Calculated properties

Calculations on a tellurium-for-silicon substitution in SiO₂ (P6₃22, #182) (1 in 12) with r²SCAN yield an energy of substitution of 7.74 eV.

With r²SCAN, we obtain for an oxygen-for-nitrogen substitution in La₂ZnN₂ (I4/mmm, #139) (1 in 10) an energy of substitution of -3.24 eV.

With r²SCAN+D3(BJ)+SOC, we obtain for a copper-for-rhodium substitution in Mg₃Rh₃In (R3̄m, #166) (1 in 12) (remark: doubtful: it includes the strain energy of another functional's geometry) an energy of substitution of 0.99 eV.

Calculations on a gold-for-silicon substitution in CsCl-type RuSi (1 in 16) with GGA-PBEsol (remark: doubtful) yield an energy of substitution of 2.98 eV.

With GGA-PBEsol, we obtain for a tellurium-for-sulfur substitution (4-fold site) in RuCo₈S₈ (I4/mmm, #139) (1 in 16) an energy of substitution of 1.61 eV.

Calculations on a chromium-for-iron substitution in ZrFe₃B₂ (P6/mmm, #191) (1 in 18) with GGA-PBEsol yield an energy of substitution of 0.68 eV.

Calculations on a germanium-for-phosphorus substitution (site 3 of 3) in ordered In₀.₂₅Al₀.₇₅P₀.₇₅As₀.₂₅ (Pmm2, #25) (1 in 12) with PET-OMAD-S (machine-learned potential) yield an energy of substitution of 1.97 eV.

With GGA-PBEsol, we obtain for an antimony-for-selenium substitution in ordered PbSe₀.₅S₀.₅ (P4/mmm, #123) (under +0.75% of biaxial strain in the (001) plane, 1 in 8) an energy of substitution of 1.82 eV.